{"formula": "FeAl3Si2", "sg": "Pbcn", "xc": "DFT (LDA)", "density of states within about 0.4 eV of the Fermi level [states/eV per atom]": 0.257}
{"formula": "CoAg2Al2", "sg": "R3m", "xc": "DFT-HSE06", "remark": "doubtful: it includes the strain energy of another functional's geometry", "formation energy [eV per atom]": -0.02}
{"formula": "BaCa2Pb", "sg": "Cmcm", "xc": "DFT-HSE06", "theoretical band gap [eV]": 0.00}
{"formula": "Mg2CuAs2O8", "sg": "P-1", "case": "neutral Cu-on-As antisite, 26-atom cell", "xc": "DFT-PBEsol", "net spin moment of the cell [μB]": 2, "largest spin moment on one atom [μB]": 0.885}
{"formula": "L12 CrPt3", "case": "Al incorporated on the Pt sublattice (Al_Pt), substitution level 1/24", "xc": "DFT-PBEsol", "remark": "doubtful", "net spin moment of the cell [μB]": 22.34}
{"formula": "AgFeSc2", "sg": "P4/mmm", "case": "(110) surface plane, 6.6 Å slab", "xc": "DFT-HSE06", "remark": "doubtful: it includes the strain energy of another functional's geometry", "surface energy [J/m²]": 1.76}
{"formula": "Cl2HRb3", "sg": "P-3m1", "xc": "PET-OMAD-S (machine-learned potential)", "lowest optical phonon at the zone centre (negative if imaginary) [cm⁻¹]": 46.38}
{"formula": "Ir5Rh", "sg": "Amm2", "case": "Ag incorporated on the Rh sublattice (Ag_Rh), substitution level 1/6", "xc": "MS-PBEl", "remark": "doubtful: it includes the strain energy of another functional's geometry", "substitution energy [eV]": 1.48}
{"formula": "AgScZn2", "sg": "F-43m", "case": "(110) surface plane, 11.3 Å slab", "xc": "DFT-r2SCAN", "mean distance to the nearest neighbour [Å]": 2.716, "distance between the film's outermost nuclei [Å]": 9.717, "shortest distance between two atoms [Å]": 2.635}
{"formula": "CuPd3Pt4", "sg": "Fmmm", "xc": "PBEsol+DMFT", "theoretical band gap [eV]": 0.00}
{"formula": "Bi2KNa2Rb3", "sg": "P3m1", "case": "Se incorporated on the Bi sublattice (Se_Bi) (site 1 of 2), substitution level 1/8", "xc": "SevenNet-l3i5 (machine-learned potential)", "substitution energy [eV]": -1.24}
{"formula": "HfN5Ti5", "sg": "C2/m", "xc": "SevenNet-l3i5 (machine-learned potential)", "formation energy [eV per atom]": -1.67}
{"formula": "Pt8W", "sg": "I4/mmm", "xc": "EAM (force field)", "shear modulus (Hill average) [GPa]": 49.82, "Young's modulus (Hill average) [GPa]": 140.0, "elastic constant C11 [GPa]": 331.4, "elastic constant C12 [GPa]": 189.5, "elastic constant C13 [GPa]": 223.1, "elastic constant C33 [GPa]": 286.0}
{"formula": "C3GaTi4 MAX phase", "xc": "HSE03", "density of states within about 0.4 eV of the Fermi level [states/eV per atom]": 0.206}
{"formula": "OPoTh", "sg": "P4/nmm", "case": "I incorporated on the Po sublattice (I_Po), substitution level 1/8", "xc": "DFT-PBEsol", "theoretical widest gap near the Fermi level [eV]": 0.403, "theoretical gap between filled and empty levels [eV]": 0.000}
{"formula": "Cd2S3Se3Zn4", "sg": "Pm", "case": "neutral missing S atom (v_S) (site 2 of 3), 24-atom supercell, referenced to the pure elements", "xc": "DFT-r2SCAN", "formation energy [eV]": 3.54}